First-principles data

VWGe4 [P4/mmm], (110) surface, 9.3 Å film
functional: r2SCAN+rVV10
density of states N(E) averaged over approximately EF ± 0.2 eV: 0.569 states/eV per atom
spin polarization near the Fermi level: 6.69 %
highest spin moment of any atom: 2.369 μ_B

Pt₃S₂Se₂Te₂ [#8]
functional: r2SCAN
density of states N(E) averaged over approximately EF ± 0.2 eV: 0.248 states/eV per atom

Zn₂AuTi, (110) slab, ~9 Å thick, outermost Zn replaced by Mg
functional: vdW-DF2
density of states N(E) averaged over approximately EF ± 0.2 eV: 0.631 states/eV per atom

V₃Ti₅C₂N₂ [#8], (010) surface, t_film = 3.4 Å
functional: LDA
density of states N(E) averaged over approximately EF ± 0.2 eV: 0.947 states/eV per atom

In₂PdZr [#123]
functional: HSE06
density of states N(E) averaged over approximately EF ± 0.2 eV: 0.330 states/eV per atom
average Fermi velocity: 7.478 10⁵ m/s

AlCuGe [#216]
functional: r2SCAN+D3(BJ)-ATM+SOC
density of states N(E) averaged over approximately EF ± 0.2 eV: 0.231 states/eV per atom
average Fermi velocity: 9.935 10⁵ m/s

BaRhPd2Ga4 [R-3m]
functional: vdW-DF-cx
density of states N(E) averaged over approximately EF ± 0.2 eV: 0.472 states/eV per atom

SnGeTe₃ [#162], 2D form, layer count 2
functional: r2SCAN+rVV10
density of states N(E) averaged over approximately EF ± 0.2 eV: 0.383 states/eV per atom

CoFe₃Mn [#44], (110) surface, t_film = 4.0 Å
functional: PBEsol
remark: doubtful
density of states N(E) averaged over approximately EF ± 0.2 eV: 1.285 states/eV per atom
spin polarization near the Fermi level: -18.99 %
highest spin moment of any atom: 2.855 μ_B

Au₂IrMg₃ [#123], (110) surface, t_film = 6.6 Å
functional: HSE06
remark: doubtful
density of states N(E) averaged over approximately EF ± 0.2 eV: 0.261 states/eV per atom

Mo2Ru5 [R-3m], (11-20) surface, 4.0 Å film
functional: r2SCAN
density of states N(E) averaged over approximately EF ± 0.2 eV: 1.309 states/eV per atom

Ti2Pt3 [Cmcm], (010) surface, 9.5 Å film
functional: HSE06
density of states N(E) averaged over approximately EF ± 0.2 eV: 0.532 states/eV per atom